DFT results

Formula & Case & Theory & Remark & Average adsorption energy E_ads per HCl molecule, referenced to the clean slab (negative if favourable) [eV] \\
\hline
T-phase (P42/nmc) HfO₂ (001) film with 6 layers of metal ions and vacuum on both sides & indices for (a, b, c) = (3.6, 3.6, 5.2) Å, 1 HCl(ads) per 25 Å² on each side & r2SCAN on r2SCAN+rVV10 geometries & not checked against measurements; the film left that phase as it relaxed, and what it became depends on the search; the bare film is only metastable & -2.088 \\